Simulation summary

## hexagonal La2O3 [P-3m1], Ag on La's site
HSE06 results
minimum Ag–O interatomic distance in charge state -4: 2.86 Å
silver displacement from the lattice site in the -4 charge state: 0.57 Å

## gaseous MgF⁻, singlet, anion of: magnesium monofluoride
ωB97X-D3(BJ) results
zero-point vibrational energy: 0.034 eV
harmonic wave number ν̃_harm: 553 cm⁻¹

## free pair of neutral antimony and tellurium atoms, spin-polarized (unrestricted), lowest state found
scalar-relativistic r2SCAN results
⟨S²⟩ at 0.8 Å: 3.80
⟨S²⟩ at 0.9 Å: 0.79
⟨S²⟩ at 1 Å: 0.77
⟨S²⟩ at 1.1 Å: 0.76
⟨S²⟩ at 1.2 Å: 0.76
⟨S²⟩ at 1.3 Å: 0.76

## Ru(0001), with a full layer of H in fcc hollows, surface Ru atom (bonded to 2 H and 9 Ru; level with the adsorbate-free surface's top heavy atom) beside reacted O3 (split into H2O2 (with H2 from the slab, on Ru) and O (on Ru)), coverage 0.99 per nm²
RPBE ΔSCF on r2SCAN+rVV10 geometries results
remark: other products may be lower
Ru 3d5/2 BE (vs. EF, one-point calibration to experiment): 279.73 eV
ΔBE(Ru 3d5/2) vs. the substrate peak: -0.27 eV

## pristine p(2×2)-reconstructed Si(100) with buckled dimers, O atom (in C5MoO5; bonded to C; O-C 1.15 Å; one of 3 alike) of reacted Mo(CO)6 (split into C5MoO5 (on Si) and CO (on Si)), surface coverage 0.85 nm⁻²
r2SCAN ΔSCF on r2SCAN+rVV10 geometries results
remark: not checked against measurements; other products may be lower
core-level O 1s binding-energy shift (relative to O bonded to C in gaseous hexacarbonylmolybdenum): -1.46 eV
initial-state part of the O 1s shift (relative to O bonded to C in gaseous hexacarbonylmolybdenum): 0.14 eV
final-state (screening) part of the O 1s shift (relative to O bonded to C in gaseous hexacarbonylmolybdenum): -1.60 eV

## gas-phase reaction Si(OMe)3(Me-amd) → Si(OMe)3 + Me-amd, Me-amd: N,N'-dimethylacetamidinato
a collision-limit estimate on ωB97M-V//PBE0-D3(BJ) results
remark: not checked against measurements
log10 of the upper-bound first-order rate constant (s⁻¹) in the high-pressure limit at 200 °C: -27.8
log10 of the upper-bound first-order rate constant (s⁻¹) in the high-pressure limit at 300 °C: -19.4
log10 of the upper-bound first-order rate constant (s⁻¹) in the high-pressure limit at 400 °C: -13.4

## Ba-doped polar orthorhombic HfO2 (Pca2₁) with Ba on 3.12% of cation sites and charge-compensating vacancies on 1.56% of O sites, zero stress, single Hf31BaO63 SQS, single domain, axis 1 ∥ long axis, axis 3 ∥ P (fluorite reference)
r2SCAN+rVV10 results
remark: not checked against measurements
stiffness tensor element c11: 387 GPa
stiffness tensor element c22: 378 GPa
stiffness tensor element c33: 381 GPa
stiffness tensor element c23: 123 GPa
stiffness tensor element c13: 112 GPa
stiffness tensor element c12: 144 GPa

## amorphous In-Ga-Zn oxide (In:Ga:Zn = 1:3:6), Zn atom (neighbours O at 1.88, 1.93 and 2.00 Å; nearest metal Zn at 2.63 Å; 1.56 Å from the defect) at an O vacancy holding one H (charge 0; as H on metal; the missing O was bonded to 1 Ga and 3 Zn; nearest metals Zn at 1.6 Å, Zn at 1.7 Å, Zn at 1.8 Å, Zn at 3.5 Å and Zn at 3.5 Å)
LAK on r2SCAN geometries results
remark: not checked against measurements; a learned potential made the glass; the isotropic part lacks core polarization; this form is never the stable one in HSE06
isotropic ⁶⁷Zn hyperfine coupling constant: 44.9 MHz
principal ⁶⁷Zn HFCC (smallest in magnitude): 31.8 MHz
principal ⁶⁷Zn HFCC (middle in magnitude): 40.6 MHz
⁶⁷Zn hyperfine principal value (largest in magnitude): 62.2 MHz

## h-BN-like Al0.67Sc0.33N with 8.33% In substitution on the cation sublattice, layers constrained to be planar, fully relaxed, single Al28Sc16In4N48 SQS
r²SCAN results
remark: not checked against measurements
a lattice parameter: 3.472 Å
c: 4.353 Å

## the gas-phase ion-pair formation e⁻ + SiF2ClI → SiF2I⁺ + Cl⁻ + e⁻
CCSD(T)//ωB97X-D3(BJ) results
remark: not checked against measurements
thermochemical onset at 0 K: 9.34 eV

## gas-phase dissociative electron attachment e⁻ + i-C3F7I → CF3CFI⁻ + CF3, parent molecule: heptafluoro-2-iodopropane
PBE0-D3(BJ)//ωB97X-D3(BJ) results
remark: not checked against measurements
thermochemical onset at 0 K: 1.41 eV

## zincblende GeSi [F-43m], Pd dopant on a Ge site (Pd_Ge), ordered model, charge q = 0
r2SCAN + T-matrix results
remark: not checked against measurements; rough, as its electronic state depends on the k-points; the real, disordered material conducts heat much less well; rough, as an atom is too loosely held to be harmonic
ν_res for phonon scattering: 0.76 THz

## a-InGaZnO (In:Ga:Zn = 1:1:2), Zn atom (bonded to 4 O at 1.91 to 2.05 Å), quenched sample no. 5, free of defects
LAK on r2SCAN geometries results
remark: such values missed their lab check; a learned potential made the glass; the sign means little, as η is near 1
⁶⁷Zn quadrupole coupling C_Q (eQV_zz/h): -10.4 MHz

## monoclinic HfZrO4 (HZO) [Pc], missing Hf atom (V_Hf), ordered alloy, ground-state structure in each charge state
HSE06 results
remark: not checked against measurements
relaxation volume in charge state -4 with the Fermi level at the valence band maximum: 10.9 Å³
relaxation volume in charge state -4 with the Fermi level at the conduction band minimum: 3.9 Å³
slope of defect formation energy vs. (001) biaxial tensile strain, charge state -4, Fermi level at VBM: -144 meV/%
rate of change of formation energy with axial tensile strain, stress applied along [100] only, charge -4, electron chemical potential at the valence band maximum: 35 meV/%

## InGaZnO4 [P2/m], Li on Zn's site, Ga and Zn ordered in rows, charge +1, spin 1, about C1 symmetry, nucleus: O with 1 Ga at 1.91 Å, 1 Li at 1.97 Å and 1 Zn at 2.03 Å, with the most spin, mean of 2 alike
r2SCAN on HSE06 geometries results
remark: in a test radical the isotropic part was over 25% off the all-electron value
¹⁷O hyperfine coupling (Axx + Ayy + Azz)/3: -42.1 MHz
A_dip(¹⁷O) (A∥ = A_iso + 2A_dip): -51.3 MHz

## free-standing (010) slab of polar orthorhombic (Pca21) HfO2 with 8 cation layers, polar axis ∥ c, surface O-to-F exchange (2 F per O) at a coverage of 2 exchanged O per 26 Å² on each face
r2SCAN on r2SCAN+rVV10 geometries results
remark: not checked against measurements
E_surf (mean of both faces, relative to the crystal and free HF and H2O at 0 K): -1.19 J m⁻²
energy measured from bulk monoclinic (P21/c) and reservoirs of free HF and H2O at 0 K: -182.9 meV per cation
energy of the parent bulk crystal relative to the bulk monoclinic (P21/c) phase: 61.7 meV per cation
total-energy change per oxygen atom of the bare film replaced by 2 F, with uptake of HF and release of H2O (exothermic if negative): -2.686 eV
size of the vacuum-level shift from one face to the other: 0.00 eV